Computed values

SiGe (F-43m) at a substitutional Ga doping level of 2.2×10²⁰ cm⁻³ (Ge-site dopant fraction x = 0.926%), long-range-ordered alloy, regularly spaced neutral dopants, constrained to the pristine r2SCAN cell, no SO coupling by r2SCAN (remark: not checked against measurements) → VBM position above EF in the charged, jellium-compensated undoped cell with the same hole count 0.137 eV
GaN:Be (P6_3mc, N_Be = 9.2×10²⁰ cm⁻³, substitutional on 2.08% of the Ga sublattice), periodically doped with neutral impurities, r2SCAN cell parameters from before doping, excluding SOC by TASK on r2SCAN geometries (remark: not checked against measurements) → Fermi level penetration into the valence band (rigid bands of the pure host, same hole density) 0.136 eV, D(EF) for rigid bands of the pure host at matched hole density 1.1e+22 per eV per cm³
Al-doped 4H-SiC (P6₃mc, 1.3×10²¹ cm⁻³, 2.78% of Si sites substituted), ordered array of neutral impurities on hexagonal (h) sites, 4 nearest-neighbor C, pure host's r2SCAN lattice, local symmetry 3m, spin-orbit coupling neglected by HSE06 on r2SCAN geometries (remark: not checked against measurements; another form is close in energy, and other methods may prefer it) → EV − EF 0.194 eV, conduction band minimum relative to the Fermi level 3.214 eV
SiGe (F-43m) at a substitutional In doping level of 7.3×10²⁰ cm⁻³ (Ge-site dopant fraction x = 3.12%), long-range-ordered alloy, regularly spaced neutral dopants, constrained to the pristine r2SCAN cell, no SO coupling by LAK on r2SCAN geometries (remark: not checked against measurements) → Fermi level penetration into the valence band (rigid bands of the pure host, same hole density) 0.289 eV, D(EF) for rigid bands of the pure host at matched hole density 4.1e+21 per eV per cm³
zinc-blende SiC (3C, F-43m) with 3.7% Al substitution on the Si sublattice (1.8×10²¹ dopants/cm³), periodically doped with neutral impurities, r2SCAN cell parameters from before doping, excluding SOC by HSE06 on r2SCAN geometries (remark: not checked against measurements) → EV − EF 0.203 eV, conduction band minimum relative to the Fermi level 2.314 eV
Tl-doped SiGe (F-43m, 6.25% of Si sites substituted, 1.5×10²¹ cm⁻³), long-range-ordered alloy, regularly spaced neutral dopants, constrained to the pristine r2SCAN cell, no SO coupling by TASK on r2SCAN geometries (remark: not checked against measurements) → VBM position above EF in the charged, jellium-compensated undoped cell with the same hole count 0.499 eV
SiGe (F-43m) with Al on 3.12% of the Ge sites (7.3×10²⁰ cm⁻³), ordered alloy, periodic array of neutral dopants, at the undoped r2SCAN lattice, no spin-orbit coupling by HSE06 on r2SCAN geometries (remark: not checked against measurements) → Fermi level penetration into the valence band (rigid bands of the pure host, same hole density) 0.291 eV, D(EF) for rigid bands of the pure host at matched hole density 4e+21 per eV per cm³
GaAs (F-43m) at a substitutional Si doping level of 3.4×10²⁰ cm⁻³ (As-site dopant fraction x = 1.56%), periodically doped with neutral impurities, r2SCAN cell parameters from before doping, excluding SOC by LAK on r2SCAN geometries (remark: not checked against measurements) → EV − EF 0.137 eV, conduction band minimum relative to the Fermi level 1.525 eV
2H-MoS2 (P63/mmc) with Ta on 4.17% of the Mo sites (7.7×10²⁰ cm⁻³), bulk layered crystal, periodic array of neutral dopants, at the undoped r2SCAN+rVV10 lattice, no spin-orbit coupling by HSE06 on r2SCAN+rVV10 geometries (remark: not checked against measurements) → Fermi level penetration into the valence band (rigid bands of the pure host, same hole density) 0.408 eV, D(EF) for rigid bands of the pure host at matched hole density 3.2e+21 per eV per cm³
gallium-doped Si3Ge (P-4m2) containing 7.5×10²⁰ cm⁻³ of substitutional Ga_Ge (6.25% of that sublattice), long-range-ordered alloy, regularly spaced neutral dopants, constrained to the pristine r2SCAN cell, no SO coupling by HSE06 on r2SCAN geometries (remark: not checked against measurements) → EV − EF 0.287 eV, conduction band minimum relative to the Fermi level 1.116 eV
arsenic-doped 2H-MoS2 (P63/mmc) at a doping concentration of 2.3×10²¹ cm⁻³ (6.25% of S sites), layered bulk, neutral dopants in a periodic supercell, undoped r2SCAN+rVV10 lattice parameters, without SOC by r2SCAN on r2SCAN+rVV10 geometries (remark: not checked against measurements) → Fermi level penetration into the valence band (rigid bands of the pure host, same hole density) 0.709 eV, D(EF) for rigid bands of the pure host at matched hole density 8.5e+21 per eV per cm³
Ga-doped SiGe (F-43m, 6.25% of Ge sites substituted, 1.5×10²¹ cm⁻³), long-range-ordered alloy, regularly spaced neutral dopants, constrained to the pristine r2SCAN cell, no SO coupling by r2SCAN (remark: not checked against measurements) → VBM position above EF in the charged, jellium-compensated undoped cell with the same hole count 0.448 eV
SiGe (F-43m) at a substitutional B doping level of 3.7×10²⁰ cm⁻³ (Ge-site dopant fraction x = 1.56%), long-range-ordered alloy, regularly spaced neutral dopants, constrained to the pristine r2SCAN cell, no SO coupling by LAK on r2SCAN geometries (remark: not checked against measurements) → Fermi level penetration into the valence band (rigid bands of the pure host, same hole density) 0.187 eV, D(EF) for rigid bands of the pure host at matched hole density 3.1e+21 per eV per cm³
InP (F-43m) at a substitutional Mg doping level of 3.1×10²⁰ cm⁻³ (In-site dopant fraction x = 1.56%), regular array of uncharged dopant atoms, r2SCAN+rVV10-optimized cell of the undoped host, spin-orbit effects omitted by LAK on r2SCAN geometries (remark: not checked against measurements) → VBM position above EF in the charged, jellium-compensated undoped cell with the same hole count 0.105 eV
2H-MoSe2 (P63/mmc) substitutionally doped with arsenic to 5.0×10²⁰ cm⁻³ (1.56% of the selenium sites), layered bulk, neutral dopants in a periodic supercell, undoped r2SCAN+rVV10 lattice parameters, without SOC by LAK on r2SCAN+rVV10 geometries (remark: not checked against measurements) → Fermi level penetration into the valence band (rigid bands of the pure host, same hole density) 0.244 eV, D(EF) for rigid bands of the pure host at matched hole density 3.2e+21 per eV per cm³
tantalum-doped 2H-MoTe2 (P63/mmc) at a doping concentration of 1.6×10²¹ cm⁻³ (12.5% of Mo sites), layered bulk, neutral dopants in a periodic supercell, undoped r2SCAN+rVV10 lattice parameters, without SOC by TASK on r2SCAN+rVV10 geometries (remark: not checked against measurements) → Fermi level penetration into the valence band (rigid bands of the pure host, same hole density) 0.224 eV, D(EF) for rigid bands of the pure host at matched hole density 1.6e+22 per eV per cm³
3C-SiC (F-43m) with Ga on 3.7% of the Si sites (1.8×10²¹ cm⁻³), periodic array of neutral dopants, at the undoped r2SCAN lattice, no spin-orbit coupling by r2SCAN (remark: not checked against measurements) → Fermi level penetration into the valence band (rigid bands of the pure host, same hole density) 0.180 eV, D(EF) for rigid bands of the pure host at matched hole density 1.4e+22 per eV per cm³
SiGe (F-43m) with Al on 1.56% of the Ge sites (3.7×10²⁰ cm⁻³), ordered alloy, periodic array of neutral dopants, at the undoped r2SCAN lattice, no spin-orbit coupling by TASK on r2SCAN geometries (remark: not checked against measurements) → Fermi level penetration into the valence band (rigid bands of the pure host, same hole density) 0.213 eV, D(EF) for rigid bands of the pure host at matched hole density 2.7e+21 per eV per cm³
2H-MoS2 (P63/mmc) substitutionally doped with niobium to 7.7×10²⁰ cm⁻³ (4.17% of the molybdenum sites), layered bulk, neutral dopants in a periodic supercell, undoped r2SCAN+rVV10 lattice parameters, without SOC by r2SCAN on r2SCAN+rVV10 geometries (remark: not checked against measurements) → VBM position above EF in the charged, jellium-compensated undoped cell with the same hole count 0.380 eV
Ge (Fd-3m) doped with 1.56 at.% substitutional B (6.8×10²⁰ cm⁻³), periodic charge-neutral doping, pristine r2SCAN lattice constants, SOC not included, using the L-valley conduction band edge by TASK on r2SCAN geometries (remark: not checked against measurements) → EV − EF 0.355 eV, conduction band minimum relative to the Fermi level 1.103 eV
SiGe (F-43m) at a substitutional In doping level of 2.2×10²⁰ cm⁻³ (Si-site dopant fraction x = 0.926%), long-range-ordered alloy, regularly spaced neutral dopants, constrained to the pristine r2SCAN cell, no SO coupling by LAK on r2SCAN geometries (remark: not checked against measurements) → EV − EF 0.117 eV, conduction band minimum relative to the Fermi level 1.167 eV
indium-doped Si3Ge (P-4m2) with [In_Ge] = 1.5×10²¹ cm⁻³ (12.5% of that sublattice), long-range-ordered alloy, regularly spaced neutral dopants, constrained to the pristine r2SCAN cell, no SO coupling by HSE06 on r2SCAN geometries (remark: not checked against measurements) → Fermi level penetration into the valence band (rigid bands of the pure host, same hole density) 0.423 eV, D(EF) for rigid bands of the pure host at matched hole density 5.9e+21 per eV per cm³
InP (F-43m) at a substitutional C doping level of 6.1×10²⁰ cm⁻³ (P-site dopant fraction x = 3.12%), regular array of uncharged dopant atoms, r2SCAN+rVV10-optimized cell of the undoped host, spin-orbit effects omitted by r2SCAN (remark: not checked against measurements) → EV − EF 0.169 eV, conduction band minimum relative to the Fermi level 1.141 eV
InP (F-43m) with Si on 6.25% of the P sites (1.2×10²¹ cm⁻³), periodic array of neutral dopants, at the undoped r2SCAN+rVV10 lattice, no spin-orbit coupling by HSE06 on r2SCAN geometries (remark: not checked against measurements) → EV − EF 0.238 eV, conduction band minimum relative to the Fermi level 1.535 eV